Computed values

NbV2Ga2 [C2/m], neutral Ga vacancy (Vac_Ga), 30-atom cell; DFT-HSE06; density of states within about 0.4 eV of the Fermi level: 0.482 states/eV per atom
Mg6In2N [Fm-3m], neutral In antisite on the N site (InN), 72-atom cell; DFT-r2SCAN; density of states within about 0.4 eV of the Fermi level: 0.369 states/eV per atom
Zr5Te4 [I4/m]; optB88-vdW; density of states within about 0.4 eV of the Fermi level: 0.694 states/eV per atom
Co3CuNi [Cm]; DFT-HSE06 (remark: doubtful: the cell isn't fully relaxed); density of states within about 0.4 eV of the Fermi level: 0.338 states/eV per atom; spin polarisation near the Fermi level: -35.92 %; largest spin moment on one atom: 2.221 μB; energy of mixing from Co4Ni and Cu4Ni in the I4/m structure: 28.35 meV/atom